First-principles data

crystal, symmetry, system, method, remark, result
ZrN, Immm, "Hf substituting for Zr, under +3% of biaxial strain in the (110) plane, 25% Hf", PBE, -, DOS within ~0.4 eV of E_F 0.323 states/eV per atom
SnSiGe2, Pmn21, "neutral Sn vacancy, 32-atom cell", r2SCAN, -, DOS within ~0.4 eV of E_F 0.201 states/eV per atom
MoNbSSe3, P3m1, -, r²SCAN+rVV10, -, DOS within ~0.4 eV of E_F 0.395 states/eV per atom
zirconium tin telluride (ZrSnTe4), P2/m, "neutral antisite tellurium on the tin sublattice, calculated in a cell of 24 atoms", LDA, -, DOS within ~0.4 eV of E_F 0.495 states/eV per atom
GeMoSi3W, P4mm, "neutral antisite tungsten on the germanium sublattice, calculated in a cell of 24 atoms", PBEsol, -, DOS within ~0.4 eV of E_F 0.313 states/eV per atom
Mg-Al compound MgAl2, I4/mmm, "neutral antisite aluminum on the magnesium sublattice, calculated in a cell of 27 atoms", revTPSS, -, DOS within ~0.4 eV of E_F 0.401 states/eV per atom
niobium tungsten telluride (NbWTe4), P-6m2, "neutral tellurium monovacancy (next to 3 Nb), calculated in a cell of 24 atoms", PBE, -, DOS within ~0.4 eV of E_F 0.246 states/eV per atom
Ti-Al-Cu compound Ti2AlCu, P4/mmm, "neutral antisite titanium on the copper sublattice, calculated in a cell of 32 atoms", LDA, -, DOS within ~0.4 eV of E_F 0.994 states/eV per atom
Ba5Al5Pb, P-6m2, "Zn substituting for Al (3-fold site), 1 in 15", r2SCAN, "doubtful: the cells may differ in a second way, such as a distortion that only some of them made, so their differences needn't come from the stated change", DOS within ~0.4 eV of E_F 0.386 states/eV per atom
1T-TiS2, P-3m1, "neutral Ti vacancy, under +3% of biaxial strain in the (0001) plane, 27-atom cell", PBE+D3(BJ), -, DOS within ~0.4 eV of E_F 0.406 states/eV per atom
cubic Laves phase Pd2Sr, -, "cobalt atom occupying a palladium lattice site, 1/16 substitution", PBEsol, -, DOS within ~0.4 eV of E_F 0.582 states/eV per atom
PTe2TiZr, -, two-dimensional crystal, PBEsol, -, DOS within ~0.4 eV of E_F 0.451 states/eV per atom
W-Pt compound WPt3, I4/mmm, "rhenium atom occupying a tungsten lattice site, doped with 11.1% rhenium", PW91, -, DOS within ~0.4 eV of E_F 0.710 states/eV per atom
Pd-Zn-Al compound PdZnAl6, Pmmm, "gold atom occupying a palladium lattice site, doped with 25% gold", PBEsol, -, DOS within ~0.4 eV of E_F 0.339 states/eV per atom
tetragonal YBa2Cu3O6, P4/mmm, -, r2SCAN, -, DOS within ~0.4 eV of E_F 0.227 states/eV per atom
CuPt-ordered GaInSb2, -, "tin atom occupying an antimony lattice site (next to 3 Ga and 1 In), 1/14 substitution", PBE, doubtful, DOS within ~0.4 eV of E_F 0.153 states/eV per atom
GeS2Se2Ti, -, two-dimensional crystal, RPBE, -, DOS within ~0.4 eV of E_F 0.206 states/eV per atom
VSe2, P-3m1, "neutral V vacancy, under +1.5% of biaxial strain in the (0001) plane, 24-atom cell", PBE+D3(BJ), -, DOS within ~0.4 eV of E_F 0.651 states/eV per atom; spin polarisation near the Fermi level 5.97 %; total magnetization of the cell 2.428 μB; highest spin magnetic moment among all atomic sites 0.593 μB
vanadium tungsten molybdenum silicide (VWMo2Si8), I-4m2, -, PBE, -, DOS within ~0.4 eV of E_F 0.260 states/eV per atom
TaW2MoS8, P-6m2, -, vdW-DF2, -, DOS within ~0.4 eV of E_F 0.177 states/eV per atom
Bi-Cu compound BiCu, P63/mmc, -, r²SCAN+rVV10, doubtful, DOS within ~0.4 eV of E_F 0.396 states/eV per atom
dhcp Ag, -, "substitutional lead atom (site 2 of 2), 1/36 substitution", AM05, -, DOS within ~0.4 eV of E_F 0.253 states/eV per atom
iridium nickel silicide (IrNiSi2), Pmm2, -, MS2, -, DOS within ~0.4 eV of E_F 0.302 states/eV per atom
yttrium scandium boride (YSc3B8), P6/mmm, "neutral boron monovacancy (site 2 of 2), calculated in a cell of 24 atoms", r2SCAN, -, DOS within ~0.4 eV of E_F 0.309 states/eV per atom